First-principles data

| formula | space group | system | theory | remark | result | experimental value |
|---|---|---|---|---|---|---|
| Cu2AgSb | F-43m | P = 4 GPa | GGA-PBEsol | without LO-TO splitting | ω_max(Γ) 143 cm^-1 | - |
| PbSiGe6 | Amm2 | uniaxially strained by -0.8% along [010] | GFN1-xTB (tight binding) | - | V/N 26.0 Å³/atom | - |
| SnTiS4 | Imma | - | GGA-PBEsol | - | formation energy -0.84 eV atom⁻¹ | - |
| VS2 | - | sheet, on the lattice of SnS2 | GGA-PBE | - | lowest optical phonon frequency at Γ (imaginary shown as negative) -206.1 cm^-1 | - |
| LiCa4GaAs4 | Cm | +2.4% uniaxial strain along [001] | PET-OMat-S (machine-learned potential) | - | V/N 24.9 Å³/atom | - |
| HfMo3N4 | C2/m | +3.6% uniaxial strain along [100], other dimensions held | GGA-PBE | - | mean NN distance 2.214 Å; minimum first-shell coordination distance d_min of Mo 2.191 Å; longest Mo bond length in the first coordination shell 2.289 Å | - |
| 8H-SiC | - | biaxial ε∥ = +1.6%, (0001) plane | HSE06@PBE | - | calculated band-gap energy 2.62 eV | unstrained SiC (8H, P63mc): band gap 2.86 eV (indirect, exciton gap) |
| RhCa2O4 | Cmce | - | rSCAN | doubtful: it includes the strain energy of another functional's geometry | formation energy -2.28 eV atom⁻¹ | - |
| Al2FeMn | P4/mmm | - | GGA-PBEsol | - | formation energy -0.29 eV atom⁻¹ | - |
| ordered LiGa0.5Al0.5O2 | C2/m | - | HSE06@PBE | - | calculated smallest valence-to-conduction band gap at the same k-point 6.819 eV | - |
| AlCo | P63/mmc | ferromagnetic order | LDA | - | calculated band-gap energy 0.00 eV | AlCo (Pm-3m): band gap 0 eV (metallic, no gap) |
| ordered AgIn0.5Al1.5 | Fmm2 | - | MACE-MPA-0 (machine-learned potential) | without LO-TO splitting | ω_max(Γ) 245 cm^-1 | - |
| PbCdS2 | R-3m | - | HSE06@PBE | - | calculated smallest valence-to-conduction band gap at the same k-point 1.682 eV | - |
| ordered CuSe0.5Te0.5 | P-6m2 | +1.6% uniaxial deformation along [0001], cell otherwise fixed | GGA-PBEsol | - | mean NN distance 2.607 Å; minimum first-shell coordination distance d_min of Te 2.689 Å; longest Te bond length in the first coordination shell 2.689 Å | - |
| Si3Ge5 | P-43m | - | GFN1-xTB (tight binding) | - | lowest optical phonon frequency at Γ (imaginary shown as negative) 69.55 cm^-1 | - |
| ordered Hf0.5Ti0.5O2 | P-4m2 | at the lattice parameters of HfSnO4 | HSE | - | calculated smallest valence-to-conduction band gap at the same k-point 3.768 eV | - |
| Zr3SrBa2O9 | P4/mmm | - | GGA-PBE | - | lowest optical phonon frequency at Γ (imaginary shown as negative) -34.05 cm^-1 | - |
| NbHf3O8 | P-4m2 | biaxial ε∥ = +1.6%, (110) plane | r2SCAN+rVV10 | doubtful: the average over energy may be far from the value at the Fermi level itself, and can even change the other way | density of states within about 0.4 eV of the Fermi energy 0.254 states/eV per atom | - |
| ordered Ge0.5SiSn0.5C | Imm2 | - | GGA-PBEsol | - | formation energy 0.20 eV atom⁻¹ | - |
| CdI2-type HfSe2 | - | - | r2SCAN+rVV10 | without LO-TO splitting | ω_max(Γ) 222 cm^-1 | - |
| InBNP | P3m1 | - | LDA | - | lowest optical phonon frequency at Γ (imaginary shown as negative) -65.32 cm^-1 | - |
| Ga2SeS | P-6m2 | -1% uniaxial strain along [1-100] | HSE06@PBE | - | calculated smallest valence-to-conduction band gap at the same k-point 1.913 eV | - |
| Ba2LaVO6 | C2/m | - | GGA-PBEsol | - | average distance from the V site to its 6 nearest neighbors 1.892 Å | - |
| TiRu3O8 | C2/m | -3% uniaxial strain along [001], other dimensions held | GFN1-xTB (tight binding) | - | energy relative to the unstrained structure 4.988 meV/atom; uniaxial stress (tension positive) -6.482 GPa | - |